Simulation summary

formula & system & functional & remark & Bader charge of the reacting In atom at the transition state [e] & Bader charge of the reacting H atom at the transition state [e] \\
\hline
otherwise bare InN(10-10) & reaction NH2* → NH* + H* (decomposition of an adsorbed fragment; the group's H moves to a surface N atom that is three or more bonds from its site, and its N atom bonds to a surface In atom that is two bonds from its site) at two bonded surface atoms (In-NH2 and N-H), A = 1.61 nm² per surface cell & r2SCAN+rVV10 & the surface rearranged as it relaxed & 1.55 & 0.45 \\